Calculated properties

Formula	Space group	Case	Theory	Result
barium zinc molybdenum oxide (Ba2ZnMoO6)	Fm-3m	-	sX-LDA	threshold energy for strong absorption (10 per micrometer) 3.801 eV; reflectance at 589 nm 16.26 %; index of refraction at 589 nm 2.351; optical extinction coefficient at a wavelength of 589 nm 0.000; index of refraction at 193 nm 1.995; optical extinction coefficient at a wavelength of 193 nm 0.280
Al2TiO5 (dialuminium titanium pentaoxide)	Pnnm	+1% biaxial strain parallel to (010)	PBEsol	strain energy E_s 1.809 meV atom⁻¹; average in-plane stress (tensile positive) 2.674 GPa